crystal	system	method	remark	min. Cu-Cu bond distance [angstrom]	maximum Cu–Cu bond length [angstrom]	d(Cu–Al_ads) [angstrom]
bare Cu(111)	surface Cu atom (bonded to 9 Cu, and to Al of the adsorbate; level with the adsorbate-free surface's top heavy atom; one of 3 alike) beside intact adsorbed Al2Cl6, coverage 1.14 per nm²	r2SCAN+rVV10	partly dissociated, with a bond stretched by over 18%; at best metastable, as a reacted form is lower	2.44	2.53	2.62